At the DD-RSH-CAM level, the point defect Li_Be in chalcopyrite As2BeGe shows a (0/1-) acceptor level above the valence band of 0.04 eV and a (0/1-) acceptor level below the conduction band of 1.26 eV.
At the r²SCAN with HSE06 band edges level, the point defect Cd_N in cadmium carbodiimide (R-3m) (remark: further charges may be stable) shows a (1-/2-) double acceptor level above the valence band of 3.51 eV, a (1-/2-) double acceptor level below the conduction band of 0.12 eV, a (2-/3-) triple acceptor level above the valence band of 3.57 eV and a (2-/3-) triple acceptor level below the conduction band of 0.06 eV.
At the r²SCAN with HSE06 band edges level, Sn on N's site in spinel Sn3N4 (Fd-3m) shows a (1+/0) donor level above the valence band of 1.63 eV.
At the r²SCAN+rVV10 with HSE06 band edges level, the point defect Gd_Sr in AlGePSr2 (P2_1/m) (site multiplicity 2, Wyckoff letter e, coordinates 0.23 0.25 0.96) (remark: further charges may be stable; 4f levels left out) shows a (1+/0) donor level above the valence band of 0.67 eV and a (1+/0) donor level below the conduction band of 0.02 eV.
According to r²SCAN with HSE06 band edges, Mg incorporated on the Sm sublattice in double perovskite Sr2SmSbO6 (remark: 4f levels left out) has a (0/1-) acceptor level above the valence band of 1.12 eV and a (0/1-) acceptor level below the conduction band of 4.51 eV.
According to HSE06, the point defect Bi_F in Bi3Ca5F (I4/mcm) (remark: further charges may be stable) has a (0/1-) acceptor level above the valence band of 0.26 eV and a (0/1-) acceptor level below the conduction band of 0.17 eV.
According to r²SCAN with HSE06 band edges, S on O's site in tetragonal BaTiO3 (P4mm) (site 1b at 0.5 0.5 0.04) (remark: By its imaginary polar vibration the perfect crystal would distort at 0 K, and these numbers are for the undistorted form) has a (3+/2+) triple donor level above the valence band of 0.70 eV and a (3+/2+) triple donor level below the conduction band of 2.61 eV.
At the DD-RSH-CAM level, the point defect V_Si in MgSiSr (Pnma) (remark: further charges may be stable) shows a (2+/1+) double donor level above the valence band of 0.12 eV and a (2+/1+) double donor level below the conduction band of 0.15 eV.